First-principles data

Formula	Space group	Case	Method	Remark	Result
amorphous 4:2:3 indium-gallium-zinc oxide	-	O atom (neighbours In at 2.08 Å (which has 5 O), In at 2.09 Å (5 O), In at 2.11 Å (4 O); 2.45 Å from the defect) at interstitial H (charge -1; as H on metal; nearest metals In at 1.8 Å, In at 2.2 Å, Zn at 2.4 Å, In at 2.5 Å and In at 3.1 Å)	r²SCAN ΔSCF	not checked against measurements; a learned potential made the glass; usually not the lowest form at this charge; without the cell's charged background, about 0.2 eV higher per unit of positive charge	core-level O 1s binding-energy shift (relative to its element's mean in the defect-free film) -0.59 eV
gas-phase reaction SiHCl3 + H2O → SiCl3(OH) + H2	-	-	ωB97M-V//PBE0-D3(BJ)	not checked against measurements; the barrier from the reactants' complex may be much higher	activation enthalpy at 298 K (one step, from separated reactants) 139.4 kJ/mol; Gibbs energy of activation at 298 K and 1 bar (one step, from separated reactants) 182 kJ/mol; Gibbs energy of activation at 500 K and 1 bar (one step, from separated reactants) 211 kJ/mol; Gibbs energy of activation at 700 K and 1 bar (one step, from separated reactants) 241 kJ/mol
CH₃C(C)C(CH)CH₃* + O* → CH₃C(C)C(C)CH₃* + OH* on Ru(10-11)	-	-	harmonic transition-state theory on RPBE//rev-vdW-DF2	-	log10 of the forward rate constant in s⁻¹ (200 °C, per site at unit coverages) -0.5; log10 of the forward rate constant in s⁻¹ (300 °C, per site at unit coverages) 1.9; log10 of the forward rate constant in s⁻¹ (400 °C, per site at unit coverages) 3.7; log10 of the backward rate constant in s⁻¹ (300 °C, per site at unit coverages) 2.7
IrI* + * → Ir* + I* on Ir(111), with * a surface site	-	-	harmonic transition-state theory on rev-vdW-DF2	this method missed its lab check on barriers	log10 of the forward rate constant in s⁻¹ (200 °C) 8.1; log10 of the forward rate constant in s⁻¹ (300 °C) 8.8; log10 of the forward rate constant in s⁻¹ (400 °C) 9.4; log10 of the backward rate constant in s⁻¹ (300 °C, per site at unit coverages) 10.4
F⁻ attack on a Sn(OH)₂F-OSn(OH)₃ cluster representing SnO₂ with Sn–O bond rupture in aqueous medium	-	3 additional explicit waters, etchant concentration 1 mol/L, via initial coordination of the entering group to the metal	B3LYP-D4/C-PCM	this method missed its lab check; the metal has fewer neighbors than in many solids, so may react far more easily than its film; the metal may hold too few waters; ωB97M-V's barriers on metals are below measured ones; forms with a further bridge, which can be much lower, were left out	Gibbs energy rise at 25 °C (between the two points that set ωB97M-V's barrier) 54.6 kJ/mol
8-cation-layer α-Al₂O₃(0001) slab (corundum, R-3c) in vacuum	-	indexed with a = 4.8 Å, b = 4.8 Å, c = 13.0 Å, coverage of 2 H₂O per 20 Å² on each surface	r²SCAN on r²SCAN+rVV10 geometries	not checked against measurements; some molecules are loosely bound and turn easily; sensitive to the arrangement of H	magnitude of the difference between its faces' vacuum levels 0.00 eV
Au	Fm-3m	in shear on (001) along [110], other stresses relaxed	DFT (r2SCAN)	-	shear modulus (at small strain) 23.9 GPa
the aqueous cleavage of the Si-N bond of Si(NHSiH3)2(OH)-NHSiH3 (a cluster model of silicon nitride) by H3PO4	-	3 further explicit waters, etchant at 1 mol/L, associative path	LC-ωPBE-D3(BJ)/SMD//B3LYP-D4	this method missed its lab check	Gibbs energy of the reactant complex relative to the separated reactants (25 °C) 23.4 kJ/mol; Gibbs energy of the first intermediate relative to the separated reactants (adduct, 25 °C) 16.6 kJ/mol; Gibbs energy of the second transition state relative to the separated reactants (H transfer, 25 °C) 22.7 kJ/mol; Gibbs energy of the second intermediate relative to the separated reactants (adduct, 25 °C) 11.3 kJ/mol; Gibbs energy of the third transition state relative to the separated reactants (Si-N breaks, 25 °C) 25.0 kJ/mol; Gibbs energy of the product complex relative to the separated reactants (25 °C) -33.2 kJ/mol
β-Ga₂O₃	No. 12	interstitial carbon atom (Cᵢ), charge 0, at a 3-fold site of O, C1 symmetry, local vibrational mode: the 2nd highest of 2, an asymmetric Ga-C-Ga stretch	HSE06 at r²SCAN's lattice	its lab check passed, but had no case like this	harmonic wavenumber 880 cm-1
AB-type thermal ALD of Mo on the Mo(110) surface (A = MoO₂(acac)2, B = B₂H₆)	-	doses: 10 Pa for 2 s then 100 Pa for 10 s, with 5 s purges, acac: acetylacetonate	a mean-field microkinetic model on rev-vdW-DF2 (worse than guessing on published processes)	this model missed its lab check; the model has no sink for the precursor's carbon, so any that stays limits growth; no growth of Mo, with solid B favoured; that may be false, as this functional puts deposition too far uphill; not yet steady	net Mo growth per cycle (400 °C) 0.0054 atoms/nm²
bond scission of adsorbed CH₃NCH that gives CH₃N* and CH* on the Si-terminated (10-12) surface of NbSi₂	-	-	optB88-vdW//rev-vdW-DF2	the same calculation in rev-vdW-DF2 missed its lab check	activation barrier from the adsorbed reactant 0.60 eV
gallium zinc oxide (amorphous, 1 Ga per 5 Zn)	-	H atom (neighbours Zn at 1.82 Å (which has 2 O), Zn at 1.83 Å (3 O), Zn at 1.86 Å (3 O); nearest O at 2.83 and 2.91 Å) at an O vacancy holding one H (charge 0; as H on metal; the missing O was bonded to 4 Zn; nearest metals Zn at 1.8 Å, Zn at 1.8 Å, Zn at 2.2 Å, Zn at 2.7 Å and Zn at 3.3 Å)	HSE06 on r²SCAN geometries	not checked against measurements; a learned potential made the glass; it may ionize in a larger cell; this form is never the stable one in HSE06	isotropic ¹H hyperfine coupling 9.9 MHz; principal ¹H hyperfine value (smallest in size) 8.4 MHz; principal ¹H hyperfine value (middle in size) 8.7 MHz; principal ¹H hyperfine value (largest in size) 12.5 MHz
amorphous In-Ga-Zn oxide (In:Ga:Zn = 1:1:2)	-	O atom (bonded to 4 Zn; 2.79 Å from the defect) at an O vacancy holding one H (charge -1; as H on metal; the missing O was bonded to 1 In, 1 Ga and 2 Zn; nearest metals In at 1.7 Å, In at 2.1 Å, Zn at 2.2 Å, Ga at 2.7 Å and Zn at 3.2 Å)	HSE06 on r²SCAN geometries	such values missed their lab check; a learned potential made the glass; metals trap two of the electrons, and in HSE06 such forms are almost never as stable as charge +1; includes a lasting rearrangement of the glass	quadrupole coupling C_Q of ¹⁷O -1.41 MHz
initially clean amorphous InGaZnO₄ with 7.7 O atoms per nm² each replaced by 2 F	-	removal of one surface atom as ZnF2(g), 1.16 nm² surface cell	r²SCAN+rVV10	not checked against measurements; a rebuilt layer, which a real surface needn't reach; an upper bound; one patch of a glass that a learned potential made	removal energy (at the easiest site found, with any ligands taken from the surface) 3.87 eV
the gas-phase dissociation TaCl4(NMe2)⁻ → TaCl4⁻ + NMe2	-	-	ωB97M-V//ωB97X-D3(BJ)	not checked against measurements; a ground state's spin is unsure	dissociation energy at 0 K 3.35 eV
Pca2₁ Hf₀.₅Zr₀.₅O₂ with 3.12% Ca on cation sites, compensated by vacancies on 1.56% of O sites	-	ε = 0% (biaxial), (111) film, Zr₁₆Hf₁₅CaO₆₃ SQS supercell, uniform P reversal, oxygen moving across the cation planes via a Pbcm structure	DFT (PBEsol)	the same calculation in r2SCAN+rVV10 missed its lab check; real films switch at far lower fields	intrinsic coercive field from the path's steepest slope (forward) 18.6 MV/cm; intrinsic coercive field from the path's steepest slope (backward) 16.9 MV/cm
fcc Cu(111)/Cu(111) interface with 7.5 × 10¹⁴ H atoms/cm² between the two sides	-	lower layer first, close-packed directions parallel, aligned electrodes	DFT (r2SCAN)	this method missed its lab check; an idealized interface	work of separation (at the weakest cut) 2.20 J/m²
reaction Co(acac)3(g) + 2 SiH3Cl(g) → CoSi2(s) + 2 CH3CCH(g) + 3 CH2CO(g) + 3 CO(g) + 11/2 H2(g) + 2 HCl(g)	-	acac: acetylacetonate	rev-vdW-DF2	this method missed its lab check, putting depositions too far uphill	electronic reaction energy 13.26 eV; reaction free energy with each gas at 1 bar (200 °C) 2.81 eV; reaction free energy with each gas at 1 bar (300 °C) 0.96 eV; reaction free energy with each gas at 1 bar (400 °C) -0.89 eV
outward B diffusion at Pt(111)	-	θ_B = 2.1 nm⁻², IS: lowest subsurface minimum at depth ≤ 2.15 Å, FS: lowest on-surface minimum	BEEF-vdW on rescaled rev-vdW-DF2 geometries	not checked against measurements	overall barrier (without zero-point energy) 0.62 eV
(2,4-dimethylpentadienyl)(ethylcyclopentadienyl)ruthenium adsorbed on amorphous SiO2 with 2.1 OSiMe3 and 2.1 OH per nm²	-	coverage 0.69 per nm², intact	r²SCAN+rVV10	distant slab atoms move, so it may depend on the cell's size; one small patch, and a learned potential made the glass; the surface is metastable, as it has a lower form	deformation energy of the surface 0.35 eV; deformation energy of the adsorbate 0.04 eV; interaction energy of the deformed adsorbate and surface -1.24 eV; nonlocal dispersion term of the adsorption energy -0.75 eV
O at the Al/TiN coincidence phase boundary with (111) planes facing each other and Ti-terminated TiN	-	1 solute per 0.90 nm², 13:12 surface unit cell match, twist angle 16.1°, TiN strain -1.7% and -1.7%	DFT (r2SCAN)	this method missed its lab check; an idealized interface, with no sites tried inside the TiN; the fracture surfaces are metastable; the conductor would break within itself first	Rice-Wang change in the work of separation per solute atom (negative if embrittling) (solute on the Al fracture surface) -0.75 eV; change in the work of separation per area (solute on the Al fracture surface) -0.13 J/m²
the gas-phase reaction SnMe3(NEt2) → SnHMe3 + EtN=CHMe	-	-	transition-state theory on ωB97M(2)//PBE0-D3(BJ)	not checked against measurements	log10 of the high-pressure rate constant in s⁻¹ (200 °C) -14.6; log10 of the high-pressure rate constant in s⁻¹ (300 °C) -9.7; log10 of the high-pressure rate constant in s⁻¹ (400 °C) -6.2
(NH₂ + H)/AlN(10-10) at full coverage (one NH₂ atop each surface Al, one H atop each surface N)	-	band of the bend of NH bonded to three Al (the lower in wavenumber of 2 such; 2 modes per cell) at the reacting site before the step N-H* + HfCl4 → N-HfCl3* + HCl, cell area 0.9 nm²	rev-vdW-DF2	-	harmonic wavenumber (intensity-weighted mean) 932 cm-1
gas-phase reaction Ru(Me-amd)2(CO)2 → Ru(Me-amd)(CO)2 + Me-amd	-	Me-amd: N,N'-dimethylacetamidinate	r²SCAN+rVV10//PBE0-D3(BJ)	not checked against measurements	reaction enthalpy at 298 K 295.1 kJ/mol
chromium atom replacing tungsten next to a missing sulfur atom in a free-standing 2H-WS₂ monolayer	-	-	r²SCAN+rVV10 + SOC	such values missed their lab check	transition level above valence band (+1/0) -0.43 eV; transition level below conduction band (+1/0) 2.14 eV; transition level relative to the vacuum level (+1/0) -6.15 eV; transition level above valence band (0/-1) 0.80 eV; transition level below conduction band (0/-1) 0.91 eV; transition level relative to the vacuum level (0/-1) -4.92 eV
amorphous 1:1:4 indium-gallium-zinc oxide	-	Zn atom (bonded to 4 O; 2.54 Å from the defect) at an O vacancy (charge +2; the missing O was bonded to 1 In and 3 Zn; nearest metals Zn at 1.9 Å, Zn at 2.1 Å, In at 2.2 Å, Zn at 2.5 Å and Zn at 3.6 Å)	LAK on r²SCAN geometries	such values missed their lab check; a learned potential made the glass	quadrupole coupling C_Q of ⁶⁷Zn 29.2 MHz
reaction FeI₂(CO)₃(g) → FeI(CO)₃(g) + I(g)	-	-	B2GP-PLYP-D3(BJ)//ωB97X-D3(BJ)	not checked against measurements; a ground state's spin is unsure	bond dissociation energy at 0 K 0.88 eV
clean Si(001)-(2×1) surface	-	reaction H2O(g) → OH* + H* (dissociative adsorption; OH goes to the Si atom and H to the Ge atom) at the two atoms of one dimer (bare Si and bare Ge), 2.36 nm² surface cell	rev-vdW-DF2//r²SCAN+rVV10	r2SCAN+rVV10 missed its lab check on barriers	activation barrier (from the adsorbed state) 0.55 eV; transition-state energy (relative to the separated reactants) -0.23 eV; reverse barrier 1.70 eV
gaseous MnI(CO)3⁻	-	doublet, anion of: tricarbonyliodomanganese	ωB97X-D3(BJ)	-	largest C-Mn-I angle 135 degrees
the gas-phase dissociative electron attachment e⁻ + CH2F → CH2⁻ + F	-	-	B2GP-PLYP-D3(BJ)//ωB97X-D3(BJ)	not checked against measurements	thermochemical threshold energy at 0 K 4.53 eV
gas-phase reaction BH2(tBu) → BH3 + Me2C=CH2	-	-	transition-state theory on PBE0-D3(BJ)	not checked against measurements; the saddle lies below the separated products	log10 of the high-pressure rate constant in s⁻¹ (200 °C) 3.8; log10 of the high-pressure rate constant in s⁻¹ (300 °C) 6.2; log10 of the high-pressure rate constant in s⁻¹ (400 °C) 7.7
gas-phase dissociative ionization e⁻ + Si(iBu)Cl3 → Si(iBu)Cl2⁺ + Cl + 2 e⁻	-	-	B2GP-PLYP-D3(BJ)//ωB97X-D3(BJ)	not checked against measurements	thermochemical threshold energy at 0 K 11.61 eV